According to LDA, the (010) MoNb5 surface in #65 (20.5-Å-thick slab) (remark: doubtful: it includes the strain energy of another functional's geometry) has a surface energy σ of 2.6 J/m2.
At the r²SCAN level, the (11-20) BiSn2Au surface in #160 (6.4-Å-thick slab) shows a calculated band gap of 0.0 eV.
At the BEEF-vdW level, InAl9Ga2P6Sb6 in #6 (pair in the far arrangement) (remark: doubtful: it includes the strain energy of another functional's geometry) shows a pair binding energy (negative = bound) of 0.016 eV.
According to LAK, the (101) Pd2La2O5 surface in #84 (8.5-Å-thick slab) has an IP of 4.8 eV.
According to GGA-PBEsol, a (001) film of La2Ni3Si2 (about 12 Å thick (on the ordered crystal's own axes), with Pt for the outermost Ni) has an electronic DOS in a window of about ±0.2 eV centered on the Fermi energy of 0.638 states/eV per atom.
At the r2SCAN+rVV10 level, In incorporated on the Y sublattice (In_Y) in yttrium orthovanadate in #63 (1 out of 6) shows a calculated widest gap in the density of states around EF of 3.742 eV and a calculated energy gap between occupied and unoccupied states of 3.742 eV. In the lab, undoped YVO4 (I41/amd) shows an optical gap of 4.0 eV (approximate absorption edge).
At the r²SCAN level, a neutral vacancy on the Hg sublattice (VHg) in ordered Hg0.2Zn0.8S in #82 (supercell of 40 atoms) (remark: doubtful: the moment doesn't fit the electron count, so bands are partly filled on this k-mesh) shows a total spin magnetic moment of the cell of 1.185 Bohr magnetons and a maximum local spin moment of 0.128 Bohr magnetons.
According to GGA-PBEsol, Mn incorporated on the Ti sublattice (MnTi) (next to 2 Ge, 2 Mo, 3 Si and 4 Ti) in Mo5Ti5Ge3Si3 in #8 (1 out of 10) has an electronic DOS in a window of about ±0.4 eV centered on the Fermi energy of 0.606 states/eV per atom, a spin polarization near EF of 3.34 %, a total spin magnetic moment of the cell of 2.736 Bohr magnetons and a maximum local spin moment of 2.633 Bohr magnetons.
According to HSE, ordered Hf0.5Ti0.5Ag in #99 (remark: doubtful: it includes the strain energy of another functional's geometry) has an E_form of 0.0 eV/atom.
According to r2SCAN+SOC, the (10-10) ZnPt2Ge2 surface in #164 (11.2-Å-thick slab) has a workfunction of 4.8 eV.
According to SCAN, PdLi2I6 in #162 (remark: doubtful) has a conduction-band effective mass of 1.94 m_e.
According to r²SCAN, the (100) surface of TiSi in Cmmm (16.2 Å film) has a workfunction of 3.8 eV.
At the r²SCAN level, CdBaOS in #186 shows a conduction-band effective mass of 0.27 m_e.
According to TM, the (100) surface of LaAuN in P4/nmm (3.6 Å film) has a workfunction of 2.1 eV.
According to PET-OMat-S (machine-learned potential), Pt3AuSb8 in R-3 (remark: without LO-TO splitting) has a highest phonon wavenumber at q = 0 (without LO–TO splitting) of 181 cm-1.
At the r²SCAN level, PtLa2Si in #11 shows an electronic DOS in a window of about ±0.4 eV centered on the Fermi energy of 0.711 states/eV per atom, an isotropic shear modulus μ (Hill approximation) of 22.29 GPa, an E_VRH of 60.33 GPa, a maximum zone-centre vibrational frequency of the computational cell of 232.3 cm-1, a ν (Hill average) of 0.353 and a longitudinal sound speed in the polycrystalline material of 3.513 km/s.
At the TM level, the (110) AgPt4 surface in #12 (7.8-Å-thick slab) shows a workfunction of 5.2 eV.
At the GGA-PBEsol level, the (100) surface of CaRhIrSn2 in P4/nmm (6.6 Å film) shows a surface energy σ of 1.1 J/m2.
At the r²SCAN level, the (001) BiF2Cl surface in #63 (7.2-Å-thick slab) shows an IP of 8.2 eV.
At the GGA-PBEsol level, Sc6GeS5 in #12 shows an electronic DOS in a window of about ±0.4 eV centered on the Fermi energy of 0.429 states/eV per atom, an isotropic shear modulus μ (Hill approximation) of 60.80 GPa, an E_VRH of 152.4 GPa, a ν (Hill average) of 0.253, a longitudinal sound speed in the polycrystalline material of 6.819 km/s and a speed of sound (shear waves, polycrystal) of 3.920 km/s.
At the r²SCAN level, a film with its surfaces parallel to the (110) planes of ZnAu2Mn (approx. thickness 9 Å, Pt instead of the outermost Au) shows an electronic DOS in a window of about ±0.2 eV centered on the Fermi energy of 0.401 states/eV per atom, a spin polarization near EF of -7.68 % and a maximum local spin moment of 4.447 Bohr magnetons.
At the LDA level, Zr6MnIn2 in P-62m shows an electronic DOS in a window of about ±0.4 eV centered on the Fermi energy of 1.120 states/eV per atom.
According to r2SCAN+rVV10, a neutral Se-on-Al antisite in CrAlSe3 in Cmc21 (30-atom cell) has an average outward relaxation of the first-neighbor shell around the defect of 0.226 angstrom and a maximum host-atom displacement of 0.564 angstrom.
At the r²SCAN level, vanadium incorporated on the Cr sublattice in CrTi2CN2 in #107 (dopant: V, 20%) (remark: not the ground state; doubtful) shows a cell parameter a of 2.999 angstrom, a lattice constant c of 12.65 angstrom, an average distance from the dopant site to its 6 nearest neighbors of 2.134 angstrom and an atomic volume change ΔΩ/Ω0 of -0.062 %.
At the MVS level, UTl3 in Pm-3m shows an electronic DOS in a window of about ±0.4 eV centered on the Fermi energy of 0.476 states/eV per atom and a maximum local spin moment of 2.789 Bohr magnetons. In experiments on it, the ordered moment is 1.6 μB (AuCu3 type, for U, neutron diffraction or Mössbauer).
According to WC, Cu4AuLa2Si3 in #21 has an electronic DOS in a window of about ±0.4 eV centered on the Fermi energy of 0.435 states/eV per atom.
According to r²SCAN, Ta3NbS10 in P1 has a conduction-band effective mass of 0.28 m_e.
According to r2SCAN+rVV10, Hf substituting for Ti (6-fold site) in Ti2Ni in Fd-3m (1 in 16) has a ΔE_sub of 0.2 eV.
According to AM05, the (010) Zn2Cd3S3Te2 surface in #8 (4.2-Å-thick slab) has a calculated smallest direct gap of 2.607 eV.
At the HSE level, a neutral vacancy on the W sublattice (VW) in WY3O7 in #20 (supercell of 44 atoms) shows an electronic DOS in a window of about ±0.4 eV centered on the Fermi energy of 0.161 states/eV per atom.
At the GGA-PBEsol level, a neutral vacancy on the Si sublattice (VSi) (4-fold site) in SnPt4Ca2Si3 in #115 (supercell of 30 atoms) shows an electronic DOS in a window of about ±0.4 eV centered on the Fermi energy of 0.447 states/eV per atom.
At the vdW-DF3-opt2 level, beta-cristobalite SiO2 in I-42d shows a second-order elastic constant C44 of 24.78 GPa, a ν (Hill average) of 0.095, a longitudinal sound speed in the polycrystalline material of 5.348 km/s, a speed of sound (shear waves, polycrystal) of 3.579 km/s and a ΘD (elastic) of 476.9 K. Experimentally, SiO2 (amorphous) has a longitudinal speed of sound of 5.76 km/s. Experimentally, SiO2 (amorphous, fused quartz) has a transverse speed of sound of 3764 m/s. Experimentally, SiO2 (amorphous, fused silica) has a Poisson's ratio of 0.167. Experimentally, SiO2 (hexagonal) has a Debye temperature of 602 K (from elastic constants).